{"formula": "SiO2 film on the Si(001) substrate", "case": "added Cl atom (bonded to 1 Si at 2.03 Å; 2.7 Å into the amorphous SiO2 from the interface) at a Si dangling bond (backed by three O) with added Cl (charge 0; 2.9 Å into the amorphous SiO2 from the interface) in a stack", "xc": "HSE06 ΔSCF", "remark": "atoms' shifts narrowly missed their lab check; one small model of the interface", "core-level Cl 2p3/2 binding energy (from the valence band maximum of Si, calibrated to one measured line) [eV]": 199.76}
{"formula": "amorphous In-Ga-O with In:Ga = 1:1", "case": "In atom (bonded to 6 O; 3.98 Å from the defect) at an O vacancy (charge +2; the missing O was bonded to 2 In and 1 Ga; nearest metals In at 2.1 Å, Ga at 2.5 Å, In at 2.6 Å, In at 3.2 Å and In at 3.3 Å)", "xc": "HSE06 on r²SCAN geometries", "remark": "such values missed their lab check, which had only other elements; a learned potential made the glass; includes a lasting rearrangement of the glass", "quadrupole coupling C_Q of ¹¹⁵In [MHz]": 115}
{"formula": "Ta", "sg": "Im-3m", "case": "free-standing 0.7 nm thick (110) film, 3 atomic layers, 300 K, current along [001]", "xc": "r2SCAN meta-GGA", "remark": "not checked against measurements", "ballistic conductance per width (Fermi level shifted by -0.2 eV) [G₀/nm]": 15.3, "ballistic conductance per width (Fermi level shifted by -0.1 eV) [G₀/nm]": 15.7, "ballistic conductance per width (Fermi level shifted by +0.1 eV) [G₀/nm]": 16.7, "ballistic conductance per width (Fermi level shifted by +0.2 eV) [G₀/nm]": 15.6}
{"formula": "amorphous In-Ga-O with In:Ga = 3:1", "case": "O atom (neighbours In at 2.13 Å (which has 5 O), In at 2.16 Å (6 O), In at 2.22 Å (5 O), In at 2.31 Å (6 O)), defect-free, quenched sample 3", "xc": "r²SCAN ΔSCF", "remark": "not checked against measurements; a learned potential made the glass", "core-level O 1s binding-energy shift (relative to its element's mean in the defect-free film) [eV]": 0.33}